Calculated properties

At the a calculation of effective masses (r²SCAN on HSE06+D3's structure, without spin-orbit coupling) level, Cd₅Zr₂S₄Cl₁₀ (P3̄m1) shows a mean hole effective mass mh* of 1.50 m_e, a DOS effective mass of electrons mde of 3.11 m_e, a minimum directional electron effective mass of 0.64 m_e, a splitting between the lowest and next conduction bands at the conduction band minimum of 0.00 eV, a density of states effective mass of holes mdh of 5.29 m_e and a lowest hole effective mass in any crystal direction of 1.00 m_e. At the r²SCAN+rVV10, averaged at 300 K level, CdI2-type GeI2 (P-3m1) shows a mean hole effective mass mh* of 1.09 m_e. According to r²SCAN, averaged at 300 K, GaSi3P (R3m) has a mean hole effective mass mh* of 0.38 m_e. According to r²SCAN, averaged at 300 K, AgMgInBr₆ (P312) has a mean hole effective mass mh* of 1.66 m_e. According to r²SCAN+rVV10, averaged at 300 K, chromium silicon telluride (R3̄) has a mean hole effective mass mh* of 0.60 m_e. At the r²SCAN, averaged at 300 K level, alpha-SnS (Pnma) shows a mean hole effective mass mh* of 0.34 m_e. In the lab, it shows a hole mass of 0.95 m_e (orthorhombic, density-of-states). According to r²SCAN+rVV10, averaged at 300 K, InTeI (R3m) has a mean hole effective mass mh* of 0.95 m_e. At the r²SCAN, averaged at 300 K level, double perovskite Cs2AgAsCl6 (Fm-3m) shows a mean hole effective mass mh* of 0.487 m_e. At the a calculation of effective masses (r²SCAN on HSE06+D3's structure, without spin-orbit coupling) level, rubidium telluride (Pnma) shows a mean hole effective mass mh* of 3.72 m_e, a DOS effective mass of electrons mde of 0.27 m_e, a minimum directional electron effective mass of 0.27 m_e, an effective electron mass mn* in the direction of largest mass of 0.29 m_e, a splitting between the lowest and next conduction bands at the conduction band minimum of 0.88 eV and a density of states effective mass of holes mdh of 3.70 m_e. According to r²SCAN+rVV10, averaged at 300 K, SrSn3S4 (R3m) has a mean hole effective mass mh* of 0.34 m_e. At the r²SCAN, averaged at 300 K level, Tl₂Ge₄O₉ (P6₃/m) shows a mean hole effective mass mh* of 1.73 m_e. At the r²SCAN+rVV10, averaged at 300 K level, LiYNiSn (F-43m) shows a mean hole effective mass mh* of 0.34 m_e. At the r²SCAN, averaged at 300 K level, Tl2ZrS3 (P21/m) shows a mean hole effective mass mh* of 0.44 m_e. At the r²SCAN+rVV10, averaged at 300 K level, PtRhSe₂I₂ (P2/m) shows a mean hole effective mass mh* of 1.36 m_e. According to r²SCAN+rVV10, averaged at 300 K, SiTeSe (Cc) has a mean hole effective mass mh* of 0.77 m_e. According to r²SCAN+rVV10, averaged at 300 K, TlBa₂BiS₄ (Cmmm) has a mean hole effective mass mh* of 0.29 m_e.